First-principles data

| Crystal | Symmetry | Case | Theory | Result |
|---|---|---|---|---|
| RbHf<sub>2</sub>Se<sub>6</sub> | Immm | (011) surface | r²SCAN | electron work function 5.42 eV |
| wurtzite GaN | P6<sub>3</sub>mc | start: r²SCAN, carriers: holes | G0W0@r2SCAN | G₀W₀ quasiparticle hole mass in the direction of smallest mass 1.40 mₑ; hole mass m<sub>h</sub> at the G_0W_0 level (max. over directions) 1.53 mₑ; assured hole density-of-states effective mass (G0W0) 2.21 mₑ; hole Fermi-surface complexity factor from one-shot GW 1.8; assured hole Fermi-surface complexity factor N<sub>v</sub>*K* at the G₀W₀ level 1.8 |
| Mg<sub>31</sub>Ru<sub>32</sub>SnP<sub>32</sub> | Cm | - | r²SCAN | ρ 6.03 g/cm^3; energy relative to competing phases 14 meV atom⁻¹; atomisation energy per atom 4.49 eV per atom; total DOS at the Fermi energy 0.39 per eV per atom |
| ε-Ag<sub>2</sub>V<sub>4</sub>O<sub>11</sub> | - | - | r2SCAN+rVV10 | calculated direct gap E<sub>g</sub>^dir 0.92 eV |
| DySe2 | P4/nmm | (110) surface | r2SCAN+rVV10 | surface energy per unit area 0.69 J/m2 |
| CsIn<sub>2</sub>Br<sub>3</sub> | Cmcm | - | r2SCAN+rVV10 | E<sub>f</sub> -1.12 eV per atom |
| W<sub>2</sub>Mo<sub>3</sub>Si<sub>3</sub> | Ibam | - | r²SCAN | ΔE for the lowest-energy site swap of two unlike atoms -0.04 eV |
| Fe<sub>5</sub>Ni | Cmmm | - | r²SCAN | ρ 8.04 g/cm^3; energy relative to competing phases 1 meV atom⁻¹; atomisation energy per atom 4.72 eV per atom; total DOS at the Fermi energy 0.41 per eV per atom |